Calculated properties

compound, space group, case, method, formation energy E_f [eV]
GeSiO4, I-4, "neutral Ge-on-Si antisite, 30-atom cell, from the pure elements", MACE-MPA-0 (machine-learned potential), 3.5